Calculated properties

| Compound | Space group | Case | Method | Remark | Result | measured |
|---|---|---|---|---|---|---|
| β-ruthenium tetraphosphide | - | - | HSE06 | - | calculated widest gap near the Fermi level 1.924 eV; calculated gap between filled and empty levels 1.924 eV | band gap 0.64 eV (h, triclinic, powder, 400 to 550 K, thermal gap, twice the resistivity activation energy, resistivity vs temperature) |
| IrSn2 | Fm-3m | Al substituting for Sn, 1 in 16 | optB88-vdW | doubtful: it includes the strain energy of another functional's geometry | substitution energy -0.76 eV | - |
| Ru2Rh3Co3 | P3m1 | - | PBEsol | - | density of states within about 0.4 eV of the Fermi level 1.257 states/eV per atom; spin polarisation near the Fermi level -17.76 %; largest spin moment on one atom 1.806 μB | - |
| Al2CTe | R3m | (11-20) surface, 7.2 Å film | WC | - | ionization energy 4.57 eV | - |
| Ge2SSe | P21/m | - | rVV10 | - | shear modulus (Hill average) 16.77 GPa; Young's modulus (Hill average) 42.42 GPa; Poisson's ratio (Hill average) 0.265; hole mass (harmonic mean over directions) 0.561 m_e | - |
| (010)-oriented Ag₄GeCS₆ surface | Cm, monoclinic | 5.9 Å film | PBE | - | ionization energy 5.43 eV | - |
| As₄Se₅S | - | sheet | PBE | - | ionization energy 5.55 eV | - |
| MgCd2Zn2CoO6 | Cm | - | PBE | - | volume 13.6 Å³/atom | - |